phosphorus(III) fluoride (space group #40), ε_biax = +1.5% in the (100) plane by r2SCAN+D4 -> electron effective mass 1.90 m₀
SrHg2Ga2 (space group #129), at the lattice parameters of SrAu2Ga2 by r2SCAN -> avg. NN distance rNN 2.737 angstrom, mean first-shell distance at the Hg site 2.629 angstrom
HgSnSTe (space group I-4m2) by r2SCAN -> average volume per atom 26.5 Å³/atom
Sr3RhC3P2N (space group #6) by HSE06 -> computed band gap 0.54 eV